Calculated properties

compound	case	method	remark	result
hydroxylated wurtzite ZnO(0001) with a bridging OH density of 5.6 × 10¹⁴ cm⁻²	surface O atom (bonded to Zn, and to Si of the adsorbate; accepting an H bond from O; 0.6 Å above the adsorbate-free surface's top heavy atom) beside reacted SiH2Cl2 (split into ClH2Si (on O) and Cl (on Zn)), at a coverage of 0.92/nm²	r2SCAN ΔSCF on r2SCAN+rVV10 geometries	its lab check passed, but had no case like this; the slab has an unscreened polarization field; other products may be lower	screening component of the substrate-referenced oxygen 1s binding-energy shift 0.96 eV
SiO2 film on (11-20)-oriented 4H-SiC	O atom (bonded to 2 Si at 1.56 to 1.65 Å with an angle of 172°; 4.4 Å from the defect's centre; 4.6 Å into the amorphous SiO2 from the interface) at an O vacancy (charge -2; 2.0 Å into the amorphous SiO2 from the interface) in a stack	PBEsol ΔSCF on HSE06 geometries	atoms' shifts narrowly missed their lab check; one small model of the interface; its carriers may lie in a trap of the stack's own; the defect has rebonded away from its first site	final-state (screening) contribution to the O 1s binding energy shift relative to the same atom in the defect-free structure -0.12 eV